- Ta₂ZrC₃(010) surface (C2/c, no. 15), 4.8 Å film: r²SCAN+rVV10+SOC (remark: doubtful: it includes the strain energy of another functional's geometry) surface energy per unit area 3.65 J m⁻²
- GaCoRhHf(110) surface (F4̄3m, no. 216), 4.3 Å film: r2SCAN (remark: doubtful: it includes the strain energy of another functional's geometry) surface energy per unit area 1.91 J m⁻²
- Sn2Ge3C (Imm2), (100) surface, 5.8 Å film: HISS (remark: doubtful: it includes the strain energy of another functional's geometry) surface energy per unit area 0.83 J m⁻²
- α-Fe2O3 (R-3c), (11-20) surface, 7.0 Å film: r2SCAN surface energy per unit area 1.60 J m⁻²; vs observed: Fe2O3 (haematite, R-3c): mean surface energy 1.357 J/m² (surface free energy in vacuo)
- Li₂KF₃(100) surface (I4/mmm, no. 139), 9.4 Å film: PET-MAD-S 1.6 (machine-learned potential) surface energy per unit area 0.53 J m⁻²
- AlCu₃La₂(101̄0) surface (P6₃/mmc, no. 194), 9.6 Å film: PET-OMat-S (machine-learned potential) surface energy per unit area 0.75 J m⁻²
- VF₃(001) surface (Pnma, no. 62), 7.8 Å film: r²SCAN+rVV10 surface energy per unit area 0.98 J m⁻²
- Zn4SSe3 (Cm), (010) surface, 9.8 Å film: Stillinger-Weber (force field) surface energy per unit area 0.99 J m⁻²
- Rb3AuSn4 (Pmmn), (100) surface, 17.7 Å film: PBEsol surface energy per unit area 0.26 J m⁻²
- gamma-CuTi-type AgTi(101) surface, 5.4 Å film: LDA surface energy per unit area 2.13 J m⁻²
- Ga₄Ag₂Sc₃(001) surface (C2/m, no. 12), 21.8 Å film: r²SCAN+rVV10 surface energy per unit area 1.34 J m⁻²
- Tl₂SeBr₆(101) surface (I4/m, no. 87), 11.8 Å film: GAM (remark: doubtful: it includes the strain energy of another functional's geometry) surface energy per unit area 0.06 J m⁻²
- MoTaN₂(112̄0) surface (P6̄m2, no. 187), 7.2 Å film: PET-OMAD-S (machine-learned potential) surface energy per unit area 2.55 J m⁻²
- Ca2AsI (R-3m), (11-20) surface, 10.8 Å film: r2SCAN surface energy per unit area 0.75 J m⁻²
- Sm₂O₃(0001) surface (P3̄m1, no. 164), 11.5 Å film: PET-OMat-S (machine-learned potential) surface energy per unit area 0.77 J m⁻²
- Zr₈N₃O₂(110) surface (C2/m, no. 12), 11.0 Å film: PBEsol surface energy per unit area 2.00 J m⁻²
- AgV₄Te₈(001) surface (F4̄3m, no. 216), 16.3 Å film: HSE06 (remark: doubtful: it includes the strain energy of another functional's geometry) surface energy per unit area 0.27 J m⁻²
- Hf3Zr2C5 (I4/mmm), (110) surface, 4.6 Å film: HISS (remark: doubtful: it includes the strain energy of another functional's geometry) surface energy per unit area 1.90 J m⁻²
- RhFe₂Cr(100) surface (I4/mmm, no. 139), 3.6 Å film: PBEsol surface energy per unit area 3.24 J m⁻²
- Tl4InI5 (Immm), (010) surface, 6.9 Å film: HSE06 surface energy per unit area 0.05 J m⁻²
- Sn₂AuPdSr(100) surface (P4/nmm, no. 129), 4.7 Å film: r2SCAN surface energy per unit area 0.75 J m⁻²
- PtNi2Ga (I-4m2), (100) surface, 7.5 Å film: HISS (remark: doubtful: it includes the strain energy of another functional's geometry) surface energy per unit area 2.01 J m⁻²
- YMg₅Ca₂(100) surface (I4/mmm, no. 139), 10.7 Å film: PET-OMAD-S (machine-learned potential) surface energy per unit area 0.64 J m⁻²
- Ba₂PoMnO₆(110) surface (Fm3̄m, no. 225), 8.7 Å film: PBEsol (remark: not the ground state) surface energy per unit area 1.17 J m⁻²
- Ni₅Co(101) surface (P4/mmm, no. 123), 11.9 Å film: HSE06 (remark: doubtful: it includes the strain energy of another functional's geometry) surface energy per unit area 1.32 J m⁻²
- Au₃V(100) surface (P4/nmm, no. 129), 9.3 Å film: LDA (remark: doubtful: it includes the strain energy of another functional's geometry) surface energy per unit area 1.79 J m⁻²
- Co₂YGe₂(100) surface (I4/mmm, no. 139), 7.8 Å film: r²SCAN+rVV10 surface energy per unit area 2.20 J m⁻²
- Mo₂SiGe₃(010) surface (Cm, no. 8), 6.5 Å film: MACE-MPA-0 (machine-learned potential) surface energy per unit area 1.97 J m⁻²
- LaZnAl (C2/m), (001) surface, 10.9 Å film: MACE-MPA-0 (machine-learned potential) surface energy per unit area 0.69 J m⁻²
- IrSr₂O₃(100) surface (Immm, no. 71), 3.6 Å film: HSEsol (remark: doubtful: it includes the strain energy of another functional's geometry) surface energy per unit area 0.99 J m⁻²
- TaRh2 (Cmmm), (100) surface, 5.8 Å film: LDA (remark: doubtful: it includes the strain energy of another functional's geometry) surface energy per unit area 3.29 J m⁻²
- La₂SbTe₃(100) surface (P4/nmm, no. 129), 8.8 Å film: HSE06 (remark: doubtful: it includes the strain energy of another functional's geometry) surface energy per unit area 0.59 J m⁻²